DFT results

When N on O's site in amorphous InGaZnO4 of low density (5.53 g/cm³) (mean over sites) is calculated with HSE06 (remark: a learned potential made the glass; not checked against measurements, and a related check on crystals missed), the charge-state transition level (-1/+1) referenced to the VBM is 1.63 eV.
We ran r2SCAN on a vacancy of Si in Si2N2O (space group Cmc21) (net spin 1 μB at charge -1 and 0 μB at charge -2, in a metastable form at charge -2) (remark: one charge is never the lowest (negative U); this method missed its lab check) and found that its charge-state transition level (-2/-1) referenced to the VBM is 1.88 eV and its charge-state transition level (-2/-1) under the CBM is 3.75 eV.
When a Ge-for-Al substitution next to a C-for-N substitution in wurtzite AlN (in its lowest form at each charge) is calculated with DD-r2SCAN (remark: not checked against measurements), the charge-state transition level (0/+1) referenced to the VBM is 1.43 eV, the linear pressure coefficient of ε(+1/0) − E<sub>VBM</sub> is -1 meV/GPa and the pressure coefficient of the depth of the (+1/0) charge transition level below the conduction band edge is 45 meV/GPa.
We ran r2SCAN+rVV10 on free-standing puckered GeSe ML with P at one Se site (remark: depends on the cell's size; such values missed their lab check) and found that its charge-state transition level (0/+1) referenced to the VBM is -0.10 eV, its charge-state transition level (0/+1) under the CBM is 1.70 eV and its defect level ε(+1/0) with respect to the vacuum level is -5.08 eV.
When the Nb interstitial in diamond cubic Si (net spin 2 μB at charge +1 and 1 μB at charge 0) is calculated with HSE06, the charge-state transition level (0/+1) referenced to the VBM is 0.59 eV and the charge-state transition level (0/+1) under the CBM is 0.55 eV. Measurements on Si (Fd-3m) find a defect level above the valence band of 0.62 eV (for Nb, donor, interstitial) and a defect level below the conduction band of 0.62 eV (single crystal, for Nb, donor, interstitial, DLTS).
When the Ru interstitial in rhombohedral YOF is calculated with HSE06 (remark: a lower state may be missing; less sure for a partly filled d or f shell; a charge may not be stable; an unsure finite-size correction; the carriers may be the host's own; the host's gap may be too narrow; this method missed its lab check), the charge-state transition level (+4/+5) referenced to the VBM is 0.19 eV and the charge-state transition level (+4/+5) under the CBM is 6.44 eV.
When a Fe-for-Hf substitution in m-HfO<sub>2</sub> (net spin 5 μB at charge -1 and 4 μB at charge -2) is calculated with DD-r2SCAN, the charge-state transition level (-2/-1) referenced to the VBM is 4.12 eV and the charge-state transition level (-2/-1) under the CBM is 2.46 eV.
We ran HSE06 on a Hg-for-Si substitution in quartz (SiO<sub>2</sub>) (space group P3<sub>2</sub>21) (in its lowest form at each charge) (remark: a doubtful state; not checked against measurements) and found that its charge-state transition level (-1/0) referenced to the VBM is 3.19 eV.
When a Ni-for-Al substitution in alpha-Al<sub>2</sub>O<sub>3</sub> (space group R-3c) (in its lowest form at each charge) is calculated with HSE06 (remark: not checked against measurements), the charge-state transition level (0/+1) referenced to the VBM is 1.49 eV, the linear pressure coefficient of ε(+1/0) − E<sub>VBM</sub> is 10 meV/GPa and the pressure coefficient of the depth of the (+1/0) charge transition level below the conduction band edge is 42 meV/GPa.
When an adatom of Zr on free-standing monolayer 2H-MoS2 is calculated with r2SCAN+rVV10+SOC (remark: the same atoms are lower as another defect; such values missed their lab check), the charge-state transition level (0/+1) referenced to the VBM is 0.99 eV, the charge-state transition level (0/+1) under the CBM is 0.74 eV, the defect level ε(+1/0) with respect to the vacuum level is -5.13 eV, the charge-state transition level (-1/0) referenced to the VBM is 2.04 eV, the charge-state transition level (-1/0) under the CBM is -0.31 eV and the defect level ε(0/-1) with respect to the vacuum level is -4.08 eV.
We ran r2SCAN on the Pt interstitial in 4H-SiC (net spin 1 μB at charge +1 and 0 μB at charge 0) (remark: this method missed its lab check) and found that its charge-state transition level (0/+1) referenced to the VBM is 0.72 eV and its charge-state transition level (0/+1) under the CBM is 1.89 eV.
We ran HSE06 on W-substitutional Sn in freestanding ML 2H-WSe<sub>2</sub> (remark: such values missed their lab check) and found that its charge-state transition level (0/+1) referenced to the VBM is 0.28 eV, its charge-state transition level (0/+1) under the CBM is 1.80 eV, its defect level ε(+1/0) with respect to the vacuum level is -5.19 eV, its charge-state transition level (-1/0) referenced to the VBM is 1.09 eV, its charge-state transition level (-1/0) under the CBM is 0.99 eV and its defect level ε(0/-1) with respect to the vacuum level is -4.39 eV.
We ran HSE06 on a Zr-for-Al substitution in Al<sub>3</sub>YN<sub>4</sub> (space group Cm) (an ordered alloy, on the 2a site with 4 N neighbours at a mean 1.95 Å) (remark: less sure for a partly filled d or f shell; the host's gap may be too narrow; this method missed its lab check) and found that its charge-state transition level (0/+1) referenced to the VBM is 3.55 eV and its charge-state transition level (0/+1) under the CBM is 0.19 eV.
When N_Se in free-standing monolayer 1T-SnSe<sub>2</sub> is calculated with r2SCAN+rVV10+SOC (remark: such values missed their lab check), the charge-state transition level (+1/+2) referenced to the VBM is -0.68 eV, the charge-state transition level (+1/+2) under the CBM is 1.75 eV, the defect level ε(+2/+1) with respect to the vacuum level is -6.97 eV, the charge-state transition level (0/+1) referenced to the VBM is 0.34 eV, the charge-state transition level (0/+1) under the CBM is 0.74 eV and the defect level ε(+1/0) with respect to the vacuum level is -5.95 eV.
We ran HSE06 on nitrogen substituting for oxygen in amorphous indium gallium zinc oxide (In:Ga:Zn = 5:1:3) (at an O site originally bonded to Zn at 2.10 Å, In at 2.10 Å, In at 2.12 Å, In at 2.33 Å) (remark: a learned potential made the glass; not checked against measurements, and a related check on crystals missed; one site in one model) and found that its charge-state transition level (-1/+1) referenced to the VBM is 1.30 eV.
When a substitutional Co dopant in diamond-cubic Ge (space group Fd-3m) (net spin 0 μB at charge +1 and 1 μB at charge 0) is calculated with DD-r2SCAN (remark: may be a broken-symmetry spin state; one charge would lose its carrier to a band; this level is far from its measurements), the charge-state transition level (0/+1) referenced to the VBM is -0.23 eV and the charge-state transition level (0/+1) under the CBM is 0.94 eV. In the lab, Ge (Fd-3m) shows a defect level above the valence band of 0.081 eV (for Co, donor) and a defect level below the conduction band of 0.58 eV (for Co, 300 K, donor).
When a Mo-for-Ga substitution in hexagonal GaN (net spin 1 μB at charge +2 and 2 μB at charge +1) is calculated with HISS (remark: this method missed its lab check), the charge-state transition level (+1/+2) referenced to the VBM is 1.38 eV and the charge-state transition level (+1/+2) under the CBM is 2.68 eV.
When Br_Se in free-standing monolayer InSe is calculated with HSE06 (remark: depends on the cell's size; such values missed their lab check), the charge-state transition level (-1/0) referenced to the VBM is 1.98 eV, the charge-state transition level (-1/0) under the CBM is 0.29 eV and the defect level ε(0/-1) with respect to the vacuum level is -4.45 eV.
When a vacancy on the O sublattice next to an As-for-Ge substitution in rutile GeO<sub>2</sub> (in its lowest form at each charge) is calculated with r2SCAN (remark: its two charges lie on unlike sites or axes; one charge would lose its carrier to a band; not checked against measurements), the charge-state transition level (-1/+1) referenced to the VBM is 2.65 eV, the linear pressure coefficient of ε(+1/-1) − E<sub>VBM</sub> is 9 meV/GPa and the pressure coefficient of the depth of the (+1/-1) charge transition level below the conduction band edge is 42 meV/GPa.
We ran HSE06 on a Mo-for-In substitution in bixbyite In<sub>2</sub>O<sub>3</sub> (space group Ia-3) (on the In site with 6 O neighbours at a mean 2.19 Å, net spin 0 μB at charge +3 and 1 μB at charge +2) and found that its charge-state transition level (+2/+3) referenced to the VBM is 1.61 eV and its charge-state transition level (+2/+3) under the CBM is 1.00 eV.
We ran r2SCAN+rVV10 on O_B–V_N complex in free-standing monolayer h-BN (remark: the electrons may not be bound; an unsure charge correction; such values missed their lab check) and found that its charge-state transition level (-2/-1) referenced to the VBM is 6.05 eV and its defect level ε(-1/-2) with respect to the vacuum level is 0.01 eV.
We ran r2SCAN+rVV10+SOC on Re on Hf's site beside a vacancy of S in free-standing monolayer 1T-HfS2 (remark: such values missed their lab check) and found that its charge-state transition level (-1/0) referenced to the VBM is 1.38 eV, its charge-state transition level (-1/0) under the CBM is 0.19 eV and its defect level ε(0/-1) with respect to the vacuum level is -5.26 eV.
When an Au-for-Al substitution in B3 AlAs is calculated with r2SCAN with HSE06 band edges (remark: spin-orbit coupling matters here, and is left out; less sure for a partly filled d or f shell), the charge-state transition level (-1/0) referenced to the VBM is 0.91 eV, the charge-state transition level (-1/0) under the CBM is 1.17 eV, the charge-state transition level (-2/-1) referenced to the VBM is 1.47 eV and the charge-state transition level (-2/-1) under the CBM is 0.62 eV.
We ran HSE06 on interstitial F in α-Ga2O3 (space group R-3c) (remark: a lower state may be missing; the host's gap may be too narrow; this method missed its lab check) and found that its charge-state transition level (+1/+3) referenced to the VBM is 0.97 eV, its charge-state transition level (+1/+3) under the CBM is 3.67 eV, its charge-state transition level (-1/+1) referenced to the VBM is 2.54 eV and its charge-state transition level (-1/+1) under the CBM is 2.09 eV.
We ran r2SCAN with HSE06 band edges on the Co interstitial in rock-salt MgO (remark: a lower state may be missing; less sure for a partly filled d or f shell; an unsure finite-size correction; the host's gap may be too narrow) and found that its charge-state transition level (+2/+3) referenced to the VBM is 0.81 eV and its charge-state transition level (+2/+3) under the CBM is 5.73 eV.
We ran HSE06 on an As-for-C substitution in Si<sub>2</sub>CN<sub>4</sub> (space group Aea2) (remark: a lower state may be missing; the host's gap may be too narrow; this method missed its lab check) and found that its charge-state transition level (-1/0) referenced to the VBM is 1.94 eV and its charge-state transition level (-1/0) under the CBM is 3.87 eV.
When Ru on Al's site in ScAl7N8 (space group Cm) (an ordered alloy, on the 2a site with 4 N neighbours at a mean 1.91 Å) is calculated with r2SCAN with HSE06 band edges (remark: less sure for a partly filled d or f shell; the host's gap may be too narrow), the charge-state transition level (-2/-1) referenced to the VBM is 3.97 eV and the charge-state transition level (-2/-1) under the CBM is 1.38 eV.
When the Ar interstitial in C (space group Fd-3m) is calculated with HSE06 (remark: the carriers may be the host's own; a lower state may be missing; the host's gap may be too narrow; this method missed its lab check), the charge-state transition level (+1/+2) referenced to the VBM is 0.89 eV, the charge-state transition level (+1/+2) under the CBM is 4.41 eV, the charge-state transition level (0/+1) referenced to the VBM is 1.36 eV and the charge-state transition level (0/+1) under the CBM is 3.94 eV.
We ran DD-RSH-CAM on an O-for-P substitution in zinc-blende AlP (space group F-43m) (remark: this method missed its lab check) and found that its charge-state transition level (0/+1) referenced to the VBM is 1.84 eV, its charge-state transition level (0/+1) under the CBM is 0.65 eV, its charge-state transition level (-1/0) referenced to the VBM is 2.09 eV and its charge-state transition level (-1/0) under the CBM is 0.40 eV.
We ran DD-PBE0 on r2SCAN geometries on interstitial Co in amorphous Si<sub>3</sub>N<sub>4</sub> (mean over cells' lowest sites) (remark: not checked against measurements; a learned potential made the glass; the guest binds to a flaw of the glass in some cells) and found that its charge-state transition level (+1/+2) referenced to the VBM is 1.96 eV and its charge-state transition level (0/+1) referenced to the VBM is 2.58 eV.
When P on Ga's site in GaAl7N8 (space group Cm) (an ordered alloy) is calculated with r2SCAN with HSE06 band edges (remark: the host's gap may be too narrow), the charge-state transition level (0/+2) referenced to the VBM is 4.03 eV and the charge-state transition level (0/+2) under the CBM is 1.20 eV.
When a F-for-S substitution in 2H-WS<sub>2</sub> (space group P6<sub>3</sub>/mmc) is calculated with r2SCAN+rVV10 with HSE06 band edges (remark: this method missed its lab check), the charge-state transition level (0/+1) referenced to the VBM is 0.78 eV, the charge-state transition level (0/+1) under the CBM is 0.80 eV, the charge-state transition level (-1/0) referenced to the VBM is 1.34 eV and the charge-state transition level (-1/0) under the CBM is 0.24 eV.